Q: What does r²SCAN+U give for AlFe8Cu3O16 (No. 115)?
A: The compression modulus is 177 GPa.

Q: What does r²SCAN+U give for Fe3MnCu4Y8O20 (No. 6)?
A: The volumetric mass density is 5.05 g/cc and the ΔE vs. competing phases is 24 meV/atom.

Q: What does DFT-r2SCAN give for Mn6V2Nb (No. 139)?
A: The mean atomic volume is 14.5 Å³ per atom.

Q: What does r²SCAN+rVV10 give for Ti2ZnGeS6 (No. 33)?
A: The mean atomic volume is 19.4 Å³ per atom.

Q: What does DFT-r2SCAN give for antiperovskite Ni3MgC (remark: the magnetic order is undecided)?
A: The magnetic moment is 0.11 μB per atom.

Q: What does DFT-HSE06 give for CuCaLi3S3 (No. 160)?
A: The calculated bandgap energy is 3.20 eV.

Task: estimate the r²SCAN+rVV10 result for VMn2Te5 (No. 2).
Answer: largest atomic magnetic moment 4.13 μB, magnetization 0.49 T, spin polarization ratio at the Fermi energy (absolute value) 66 % and FM stabilisation energy against the most favourable competing order 28 meV per magnetic atom

Experiment gives Mn2SiO4 (olivine, Pnma) a bulk modulus of 127.88 GPa (single crystal, 298 K, isothermal, Hill average of single-crystal constants, resonance).
Task: estimate the r²SCAN+U result for dimanganese silicate (Mn2SiO4) (No. 148).
Answer: compression modulus 109 GPa

Q: What does r²SCAN+U+rVV10 give for Bi2Co2O5 (Pc)?
A: The calculated bandgap energy is 1.34 eV.

Q: What does DFT-r2SCAN give for Al6FeCrHf4 (No. 164)?
A: The mean atomic volume is 16.8 Å³ per atom.

Task: estimate the DFT-r2SCAN result for PdFe5 (No. 65).
Answer: volumetric mass density 8.55 g/cc, ΔE vs. competing phases 24 meV/atom, crystal binding energy relative to isolated atoms 4.59 eV per atom and Fermi-level density of states 0.54 per eV per atom

Q: What does r²SCAN+rVV10 give for CdBr2Cl3 (P-1)?
A: The mean atomic volume is 27.5 Å³ per atom.